alpha-MoSi₂, at 3 GPa; PBEsol; lowest optical phonon frequency at Γ (imaginary shown as negative) 285.6 cm-1
Hf2Zr2C3N (space group R-3m); PBE; D(E) averaged from about 0.2 eV below to about 0.2 eV above EF 0.151 states/eV per atom
S₂Sb₂SnTe₂ (space group #119); revPBE; calculated band gap 0.00 eV
Na3BiSe3 (space group P213), at 1 GPa; HSE06; calculated band gap 2.48 eV